DFT results

formula  case  theory  remark  result
hcp Ru (21-31) twin boundary, C segregant  Γ = 1/0.93 atoms/nm²  r²SCAN  not checked against measurements; the host has moments that may be an artifact  FS segregation energy with the solute in its most stable site on either fracture surface, interstitial site in bulk Ru as zero (negative = bound) -2.00 eV
H at the Ru(0001)/N-terminated WC-type TaN(0001) coincidence interface  one impurity atom per 1.01 nm², near-coincidence match of 16:13 surface cells, in-plane rotation 13.9°, misfit accommodated by straining TaN 2.2% and 2.2%  r²SCAN  not checked against measurements; an idealized interface, with no sites tried inside the TaN; the fracture surfaces are metastable  energy to move a solute from an interstitial site in bulk Ru to the Ru fracture surface (negative if bound) -0.96 eV
oxygen at the coincidence-lattice interface of ruthenium (0001) with the nitrogen-terminated (111) face of TiN  one impurity atom per 1.01 nm², near-coincidence match of 16:13 surface cells, in-plane rotation 13.9°, misfit accommodated by straining TiN 0.3% and 0.3%  r²SCAN  not checked against measurements; an idealized interface, with no sites tried inside the TiN  energy to move a solute from an interstitial site in bulk Ru to the Ru fracture surface (negative if bound) -4.28 eV